DFT results

r2SCAN gives an O atom (bonded to 3 In and 1 Ga at 2.02 to 2.13 Å) in amorphous In-Ga mixed oxide with a molar In-to-Ga ratio of 3:1 (defect-free, quenched sample 1) (remark: such values missed their lab check; a learned potential made the glass) an electric quadrupole coupling constant C_Q of the O-17 nucleus of 0.43 MHz and an asymmetry parameter of the nuclear quadrupole interaction of 0.83.
optB88-vdW//rev-vdW-DF2 gives the reaction Ir(EtCp)(chd)* → Ir(cyclo[C(CHCH3)CHCHCHCH])(chd)* + H* on Ir(111) precovered with 5.0 O per nm² (1.61 nm² cell, chd: 1,3-cyclohexadiene) (remark: the same calculation in rev-vdW-DF2 missed its lab check on clean surfaces' barriers; any barrier to entering the layer is left out) an apparent activation energy relative to the gas-phase reactant of -0.68 eV.
LDA gives polar orthorhombic (Pca21) ZrO2 with Bi on 18.8% of the cation sites and compensating vacancies on 4.69% of the O sites (stress-free, one quasi-random Zr26Bi6O61 cell) (remark: a more distorted form of the stress-free polar phase is lower) a mean static k value at fixed strain of 28.5, a long-axis (a) static dielectric constant, strain-clamped of 25.1, a low-frequency dielectric constant along [010], clamped cell of 28.6 and an ε33^S (static, polar axis c) of 31.9.
LAK on r2SCAN geometries predicts that a Zn atom (bonded to 5 O; to 4 O without the defect; 3.02 Å from the defect) at an O vacancy (charge 0; the missing O was bonded to 4 Zn; nearest metals Zn at 1.7 Å, Zn at 1.9 Å, Zn at 1.9 Å, Zn at 3.0 Å and In at 3.4 Å) in amorphous In-Ga-Zn-O (In:Ga:Zn = 1:1:4) (remark: such values missed their lab check; a learned potential made the glass) has a C_Q (e²qQ/h) of ⁶⁷Zn of 39.4 MHz.
ωB97M-V//ωB97X-D3(BJ) gives the gas-phase dissociation Mg(OH)2⁺ → Mg(OH) + OH⁺ (remark: not checked against measurements) a dissociation energy at 0 K of 7.31 eV.
ωB97M-V//ωB97X-D3(BJ) predicts that gaseous Ir(MeCp)⁻ (anion of: (methylcyclopentadienyl)iridium) has a spin degeneracy of the electronic ground state of 4.
harmonic transition-state theory on r2SCAN+rVV10//rev-vdW-DF2 gives the reaction CH3CHCH* → CH3CCH* + H* on Al/Ni-terminated NiAl(110) (remark: the same calculation in rev-vdW-DF2 missed its lab check on barriers) a log10(kf/s⁻¹) at 200 °C of 7.2, a log10(kf/s⁻¹) at 300 °C of 8.2, a log10(kf/s⁻¹) at 400 °C of 8.9 and a log10 of the site-normalized backward rate constant in s⁻¹ at unit coverages, 300 °C of 3.4.
r2SCAN-D4//ωB97X-D3(BJ) predicts that the gas-phase ion-pair formation e⁻ + CuF(OH) → CuF⁺ + OH⁻ + e⁻ (remark: not checked against measurements) has a 0 K thermochemical limit for the reaction of 11.98 eV.